| compound | space group | system | functional | result |
|---|---|---|---|---|
| Br3Hg3Sb2Tl | #57 | Mössbauer hyperfine parameters of 121Sb | r2SCAN+rVV10 | Sb isomer shift relative to InSb 0.23 mm/s; Sb quadrupole interaction eQV_zz -6.16 mm/s; Vzz at the Sb nucleus 14.1 ×10²¹ V/m²; EFG asymmetry (Sb) 0.28 |
| AcSbO4 | P21/c | 121Sb Mössbauer spectrum | DFT (r2SCAN) | Sb isomer shift relative to InSb 7.93 mm/s; Sb quadrupole interaction eQV_zz -1.82 mm/s; Vzz at the Sb nucleus 4.15 ×10²¹ V/m²; EFG asymmetry (Sb) 0.92 |
| silver hexafluoroantimonate(V) (AgSbF6) | #225 | Mössbauer hyperfine parameters of 121Sb | DFT (r2SCAN) | Sb isomer shift relative to InSb 9.50 mm/s; Sb quadrupole interaction eQV_zz 0.00 mm/s |
| La4GeSbSe2 | P2/m | 121Sb Mössbauer spectrum | r2SCAN+rVV10 | Sb isomer shift relative to InSb 1.14 mm/s; Sb quadrupole interaction eQV_zz -0.99 mm/s; Vzz at the Sb nucleus 2.26 ×10²¹ V/m²; EFG asymmetry (Sb) 0.75 |
| La6P2S3Sb | #12 | Mössbauer hyperfine parameters of 121Sb | r2SCAN+rVV10 | Sb isomer shift relative to InSb 1.08 mm/s; Sb quadrupole interaction eQV_zz 0.61 mm/s; Vzz at the Sb nucleus 1.39 ×10²¹ V/m²; EFG asymmetry (Sb) 0.99 |
| AtPb2Sb | #166 | Mössbauer hyperfine parameters of 121Sb | r2SCAN+rVV10 | Sb isomer shift relative to InSb 0.03 mm/s; Sb quadrupole interaction eQV_zz 2.36 mm/s; Vzz at the Sb nucleus -5.37 ×10²¹ V/m²; EFG asymmetry (Sb) 0.00 |
| SbSn3Te4 | #139 | Mössbauer hyperfine parameters of 121Sb | r2SCAN+rVV10 | Sb isomer shift relative to InSb -4.87 mm/s |
| Ge3O12Sb4 | #220 | Mössbauer hyperfine parameters of 121Sb | DFT (r2SCAN) | Sb isomer shift relative to InSb -5.38 mm/s; Sb quadrupole interaction eQV_zz 16.09 mm/s; Vzz at the Sb nucleus -36.7 ×10²¹ V/m²; EFG asymmetry (Sb) 0.00 |